First-principles data

formula  symmetry  system  theory  remark  result
tetragonal AuPtThGe<sub>2</sub>  I4mm, #107  (112) face  r2SCAN+rVV10  -  surface energy 1.07 J/m2
Bi2SnS4  R3m  -  a learned potential, which relaxed it where DFT didn't  -  volume, as a learned potential alone relaxes it 25.07 Å³ per atom; formation energy, as a learned potential alone relaxes it -0.316 eV per atom; energy above rivals, as a learned potential alone relaxes it 61 meV per atom
CuI, doped with 10^16 cm⁻³ Li, grown at 200 °C with anion share 0.8  -  -  VASP (PBEsol with hybrid band edges)  -  log10 of the holes per cm³ 18.71; acceptor level 0.150 eV; log10 of the compensating charge per cm³ 16.36; supersaturation -0.485 eV
rhombohedral TiMgN<sub>2</sub>  R-3m, #166  -  DFT (r2SCAN)  -  Debye mean of the sound speeds 6.94 km/s; highest sound speed in any direction 10.90 km/s; lowest sound speed in any direction 5.55 km/s; acoustic impedance of a polycrystal 43.5 MRayl; least lattice thermal conductivity at 300 K by Cahill's model 1.71 W/(m K)
tetragonal WRaS<sub>4</sub>  I-4, #82  (100) face  HSE06, with the vacuum from r2SCAN+rVV10  -  ionisation energy by HSE06 at the most stable face 6.66 eV; electron affinity by HSE06 4.13 eV
Nb-doped WS<sub>2</sub> (10^20.3 cm⁻³) grown at 1100 °C with an anion share of 0.85  -  -  Ours   (r2SCAN)  -  log10 of the holes per cm³ 20.30; supersaturation -0.414 eV
⅔ OH + ⅓ NC on Si(111)  -  -  Ours   (r2SCAN)  -  ionisation potential 5.88 eV; electron affinity 5.12 eV
alpha-MgCl<sub>2</sub>  -  (0001) face  band alignment in G0W0 (on r2SCAN's bands)  -  ionisation energy by G0W0 10.31 eV; electron affinity by G0W0 at the most stable face 1.57 eV
orthorhombic RhMg<sub>2</sub>Nd  Cmcm, #63  -  DFT (r2SCAN)  4f moments left out  magnetic moment 0.00 μB/atom
lithium-doped SnSe with a dopant concentration of 10^19 cm⁻³, annealed at 275 °C after growth at 400 °C, an anion share of 1 and a hydrogen partial pressure of 10^−2.5 bar  -  -  Ours   (r2SCAN)  -  log10 of the holes per cm³ 19.76; log10 of the compensating charge per cm³ 12.29; log10 of the solubility per cm³ 19.83; supersaturation -0.143 eV
beryllium-doped GaP with a dopant concentration of 10^15.4 cm⁻³, annealed at 500 °C after growth at 700 °C, an anion share of 0.2 and a hydrogen partial pressure of 10^−2 bar  -  -  VASP (PBEsol with hybrid band edges)  -  log10 of the holes per cm³ 15.40; supersaturation -1.28 eV
triclinic Nb<sub>2</sub>K<sub>8</sub>O<sub>9</sub>  P-1, #2  -  DFT (r2SCAN)  -  magnetic moment 0.00 μB/atom
rhombohedral MoTeO<sub>6</sub>  R-3, #148  -  r2SCAN+U  -  volume 12.1 Å³/atom
cubic RuBa<sub>2</sub>  Fm-3m, #225  no spin  r2SCAN+rVV10  -  volume 33.3 Å³/atom
rhombohedral Al<sub>2</sub>MgSiO<sub>6</sub>  R3, #146  -  hybrid DFT (HSE06)  -  calculated least direct gap 7.80 eV
P-doped ZnTe (10^19.42 cm⁻³) grown at 1000 °C with an anion share of 0.4  -  -  HSE (33% exact exchange) defect energies in mass action  -  log10 of the holes per cm³ 19.42; log10 of the compensating charge per cm³ 16.87; supersaturation 0.00143 eV
trigonal Be<sub>2</sub>Rh<sub>3</sub>Ge  P-3m1, #164  H at an interstitial site (H<sub>i</sub>)  DFT (r2SCAN)  -  binding energy of one added H atom -0.78 eV; volume that one added H atom takes up 2.8 Å³; change of the cell's net moment with one H atom added 0.00 μB
B in Si(001) at +1% strain under As at Δμ = −0.66 eV  -  -  Ours   (LDA)  -  clearing potential -0.913 eV; mean surface stress 1.95 N/m; distance to a phase boundary 0.25 eV; segregation energy 0.00570 eV
Ge: the Ge(001) surface with 3 O and 1 P added, structure 2a28c8  -  -  DFT (r2SCAN)  -  energy from the start -0.67 eV
10-µm-thick 3C-BP drift layer with a doping concentration of 4 × 10¹⁶ cm⁻³  -  -  VASP (mBJ)  -  breakdown voltage 90.2 V
tetragonal BiIrLi  P4/nmm, #129  (001) face  r2SCAN+rVV10  -  surface energy 0.40 J/m2
2.6 µm of 3C-AlN, doped to 1e16 cm⁻³  -  -  DFT (PBEsol)  -  energy above the binaries 22.7 meV per atom
orthorhombic Al<sub>12</sub>La<sub>2</sub>H  Amm2, #38  no spin  DFT (r2SCAN)  -  volume 18.6 Å³/atom
ATO-type SiGeO4 with 12 CF2 bridges  -  -  Ours   (PBE-D3)  -  stiffness under even strain 37.6 GPa; static permittivity 4.52; density 2.79 g/cm³